formula & symmetry & functional & bulk modulus [GPa] \\
\hline
RhPdAu₇ & Imm2 & MACE-MPA-0 (machine-learned potential) & 145 \\
Ga₅N₂PAs₂ & R3m & DFT-PBEsol & 93 \\
ordered Cd₀.₈Hg₀.₂Se₀.₂Te₀.₈ & Imm2 & DFT-HSE06 & 41 \\
ordered Hf₀.₂₅Ti₁.₇₅CN & R3m & PET-OMat-S (machine-learned potential) & 252 \\
ordered Zr₁.₅Ti₀.₅NbSb & I4mm & DFT-PBEsol & 131 \\
ordered Mg₀.₄Cd₀.₄Hg₀.₂Se₀.₂Te₀.₈ & Cm & MACE-MPA-0+D3(BJ) (machine-learned potential) & 39 \\
fluorite-type NiSi₂ & - & DFT-PBEsol & 156 \\
Ti₆Fe₂CoIr₃ & I4mm & PET-OMat-S (machine-learned potential) & 179 \\
Bi₃Se₃O & P6₃/m & DFT-PBEsol & 47 \\
PdAu₄Ag₄ & I4/mmm & PET-MAD-S 1.6 (machine-learned potential) & 109 \\
MgTiAuAg & F4̄3m & EAM (force field) & 113 \\
PtPd₅ & P6̄m2 & PET-OMAD-S (machine-learned potential) & 209 \\